DFT results

1. clean W(110) surface, reaction Hf(MeCp)2Me2 → HfC13H15* + H* + H* + CH3* (in which further bonds part too; Hf(MeCp)2Me2 = dimethylbis(methylcyclopentadienyl)hafnium), 1.13 nm² cell: RPBE//r²SCAN+rVV10 (remark: not checked against measurements; other bonds change too) ΔE$_{rxn}$ (separated reactants → adsorbed products, surface annealed) -1.73 eV
2. the reaction SiIN(CH3)2* → N(CH3)2* + SiI* on Si-terminated ZrSi2(021) (axes c < a < b): r²SCAN+rVV10//rev-vdW-DF2 (remark: not checked against measurements) surface reaction energy ΔE, each adsorbate in its own cell -0.78 eV
3. CH$_2$CCHC(a) → CHCCHC(a) + H(a) on the Al-terminated (001) face of θ-CuAl$_2$: rev-vdW-DF2 (remark: not checked against measurements; the surface itself rearranges) surface reaction energy ΔE, each adsorbate in its own cell 0.85 eV
4. Si$_{0.5}$Ge$_{0.5}$(100)-(2×1) surface, each dimer atom capped by one F, etch step (*Ge)SiF3 + HF(g) → *GeH + SiF4(g) (HF breaking the last Si-Ge back bond; once the site has reacted with 2 F2), at a site where one Si atom starts bonded to F at 1.56, F at 1.59, F at 1.59, Ge at 2.36 Å, 1.22 nm² cell: rev-vdW-DF2//r²SCAN+rVV10 (remark: not checked against measurements; one random arrangement of the alloy; other bonds change too) energy of reaction between the separated reactants and the separated products -1.09 eV, final-state energy before desorption, relative to the separated reactants -1.43 eV, energy of the desorbed gaseous product relative to its adsorbed state 0.34 eV
5. amorphous Si$_3$N$_4$ network, reaction Si-N + HF → Si-F + H-N of one molecule with one Si-N bond, at one 1.66 Å bond picked for a low transition state, with the attacked Si bonded to 4 N, and the leaving N to 3 Si at angles of 113° and 121° to the bond: r²SCAN on r²SCAN+rVV10 geometries (remark: the same calculation in r2SCAN+rVV10 missed its lab check on reaction energies; a learned potential made the glass; the attacked bond doesn't fully break) ΔE$_{rxn}$ (vs. free molecule + empty glass, negative = favourable) -1.53 eV
6. elementary step SiH$_2$I$_2$* → SiHI$_2$* + H* on NiSi(111) (Ni/Si termination, Si precoverage 2.6 nm⁻²), 1.16 nm² cell: optB88-vdW//rev-vdW-DF2 (remark: not checked against measurements) surface reaction energy ΔE, each adsorbate in its own cell -0.70 eV
7. bilayer-stepped 4H-SiC(0001), otherwise H-saturated, reaction SiH3* + H* → SiH2* + H2(g) (elimination from an adsorbed fragment; the group's H leaves with the other site's H, and its Si atom bonds to that site) at an atom of a step's edge and the lower terrace's nearest (C-SiH3 and Si-H), 2.62 nm² cell: ωB97M-V//r²SCAN+rVV10 (remark: not checked against measurements) ΔE to the non-interacting products (reaction energy) 0.84 eV, ΔE$_{rxn}$ (adsorbed products, before desorption) 0.78 eV, energy needed to release the adsorbed product into the gas phase 0.05 eV
8. Pt(111) whose terrace holds 0.9 F atoms per nm², etch step *PtF4 + *F → PtF5(g) (the Pt is an adatom, and takes F from the terrace), 1.07 nm² cell: RPBE//r²SCAN+rVV10 (remark: not checked against measurements; its electronic state is in doubt; the initial surface has a lower form) surface reaction energy before product desorption -0.07 eV
9. clean Ru(0001) surface, reaction [CHO2]* + HfCl4 → Cl* + [CHO2]HfCl3* at a full inhibitor layer of HCOOH (bound by HCOOH → CHO2* + ½ H2; 7.6 per nm²), 1.57 nm² cell: r²SCAN+rVV10 (remark: not checked against measurements) energy of the adsorbed products relative to the separated reactants -1.22 eV
10. MoO$_2$(CH$_3$)I* dissociation into MoO$_2$I* and CH$_3$* on Mo(110): rev-vdW-DF2 (remark: this method puts whole depositions too far uphill; a bond is so stretched that an adsorbate may be little more than its pieces) surface reaction energy ΔE, each adsorbate in its own cell -0.59 eV
11. reaction Co(iPr-dad)2* → Co(CH3CH(CH3)NCHCNCH(CH3)CH3)(iPr-dad)* + H* on Co/Si-terminated CoSi(100), iPr-dad: 1,4-diisopropyl-1,4-diazabutadiene: rev-vdW-DF2 (remark: this method puts whole depositions too far uphill; an adsorbed state has a lower form, perhaps behind a barrier) surface reaction energy ΔE, each adsorbate in its own cell -2.06 eV
12. a-SiO$_2$ with a surface OH coverage of 4.1 per nm², reaction [C4H10O3P]* + Ru(tmm)(CO)3 → [C4H10O3P]Ru(tmm)(CO)2* + CO (Ru(tmm)(CO)3 = tricarbonyl(trimethylenemethane)ruthenium) at a full inhibitor layer of butylphosphonic acid (bound by BuPO3H2 + OH* → PC4H10O3* + H2O; 3.4 per nm²), 1.45 nm² cell: rev-vdW-DF2//r²SCAN+rVV10 (remark: not checked against measurements; one patch of a glass that a learned potential made; the slab has a lower form) energy of the adsorbed products relative to the separated reactants 0.79 eV, E(separated products) − E(separated reactants) 1.02 eV
13. Ir(CO)$_3$* dissociation into Ir(CO)$_2$* and CO* on Ir(111): rev-vdW-DF2 (remark: this method puts whole depositions too far uphill) surface reaction energy ΔE, each adsorbate in its own cell -0.28 eV
14. a-Al$_2$O$_3$ with a surface OH coverage of 7.2 per nm², reaction O-H* + Si2H6 → O-SiH2(SiH3)* + H2, 1.11 nm² cell: HSE06-D3(BJ)//r²SCAN+rVV10 (remark: not checked against measurements; includes a surface proton's move; one patch of a glass that a learned potential made; the slab has a lower form) energy of the adsorbed products relative to the separated reactants -0.46 eV, E(separated products) − E(separated reactants) -0.36 eV, overall reaction energy, separated reactants to separated products (annealed surface) -1.15 eV, energy cost of desorbing the volatile by-product 0.10 eV
15. amorphous MoO$_3$ with 4.1 × 10¹⁴ OH/cm² (model of Mo native oxide), reaction [C2H5O]* + MoCl5 → Cl* + [C2H5O]MoCl4 at a full inhibitor layer of ethanol (bound by EtOH + OH* → C2H5O* + H2O; 3.4 per nm²), less one molecule per cell,, 1.46 nm² cell: optB88-vdW//r²SCAN+rVV10 (remark: not checked against measurements; in the adsorbed product the ligand only bridges to the surface; one patch of a glass that a learned potential made) energy of the adsorbed products relative to the separated reactants -1.30 eV
16. splitting of adsorbed SiH$_3$ into adsorbed SiH$_2$ and one hydrogen adatom on the silicon-terminated (210) face of TiSi (axis lengths b < c < a): RPBE//rev-vdW-DF2 (remark: not checked against measurements) surface reaction energy ΔE, each adsorbate in its own cell 0.13 eV
17. a-HfO$_2$ with a surface OH coverage of 6.7 per nm², reaction C3H9Si* + H2O → C3H10OSi + H* at a full inhibitor layer of (dimethylamino)trimethylsilane (bound by SiMe3(NMe2) + H* → SiC3H9* + C2H7N; 2.5 per nm²), 1.19 nm² cell: HSE06-D3(BJ)//r²SCAN+rVV10 (remark: r2SCAN+rVV10 missed its lab check on layers' densities and losses; one patch of a glass that a learned potential made) energy of the adsorbed products relative to the separated reactants -0.24 eV, E(separated products) − E(separated reactants) 0.59 eV, energy cost of desorbing the volatile by-product 0.83 eV
18. a-TiO$_2$ with a surface OH coverage of 4.1 per nm², reaction O-H* + Mo(NtBu)2(NMe2)2 → O-Mo(NtBu)(NHtBu)(NMe2)2* (Mo(NtBu)2(NMe2)2 = bis(tert-butylimido)bis(dimethylamido)molybdenum), 1.46 nm² cell: optB88-vdW//r²SCAN+rVV10 (remark: not checked against measurements; one patch of a glass that a learned potential made) energy of the adsorbed products relative to the separated reactants -2.41 eV
19. amorphous SiO2 with one OH group to six Si (modelled as Si36O75H6), reaction Si-OH + H2O → Si-OH + H2O of one molecule with one Si-OH bond, at one 1.62 Å bond picked for a low transition state, with the attacked Si bonded to 4 O, and the leaving O to 1 H and 1 Si at an angle of 114° to the bond: r²SCAN+rVV10 (remark: this method missed its lab check on reaction energies; the glass is a bond-switching model; an exchange, so it measures only a rearrangement of the glass) energy of reaction (referenced to the free gas and pristine glass, with the byproduct desorbed to the gas phase, negative when favorable) -0.05 eV
20. hydroxylated m-ZrO$_2$(-111), bridging OH coverage 4.5 nm⁻², reaction O-H* + Ru(tmm)(CO)3 → O-Ru(CO)3(tmm·H)* (Ru(tmm)(CO)3 = tricarbonyl(trimethylenemethane)ruthenium), 1.33 nm² cell: ωB97M-V//r²SCAN+rVV10 (remark: not checked against measurements) energy of the adsorbed products relative to the separated reactants -0.47 eV
21. reaction TaH2(Cp)* → TaH(Cp)* + H* on N-terminated ε-TaN(10-11): r²SCAN+rVV10//rev-vdW-DF2 (remark: this method puts whole depositions too far uphill) surface reaction energy ΔE, each adsorbate in its own cell -0.01 eV
22. the reaction RhO(chd)* → RhO* + chd* on Rh(211), chd: 1,3-cyclohexadiene: rev-vdW-DF2 (remark: this method puts whole depositions too far uphill) surface reaction energy ΔE, each adsorbate in its own cell -0.60 eV
23. surface decomposition of HN(CH$_3$)$_2$* to CH$_3$NHCH$_2$* + H* on the Si termination of CoSi$_2$(111): RPBE//rev-vdW-DF2 (remark: not checked against measurements) surface reaction energy ΔE, each adsorbate in its own cell 0.52 eV
24. reaction Ru(acac)3* + H* → Ru(acac)2* + Hacac* on Ru/Si-terminated CsCl-type RuSi(110), Hacac: acetylacetone (enol), acac: acetylacetonate: optB88-vdW//rev-vdW-DF2 (remark: this method puts whole depositions too far uphill) surface reaction energy ΔE, each adsorbate in its own cell -1.26 eV